{"formula": "Ti-Ir-Pd compound Ti6IrPd", "sg": "I4/mmm", "xc": "DFT-r2SCAN", "mean Bader atomic volume of titanium [Å3]": 13.7, "mean Bader atomic volume of iridium [Å3]": 24.4, "mean Bader atomic volume of palladium [Å3]": 20.2}
{"formula": "Ca-Ni-Zn compound Ca3Ni2Zn9", "sg": "Immm", "xc": "DFT-r2SCAN", "mean Bader atomic volume of calcium [Å3]": 13.6, "mean Bader atomic volume of nickel [Å3]": 16.5, "mean Bader atomic volume of zinc [Å3]": 18.7}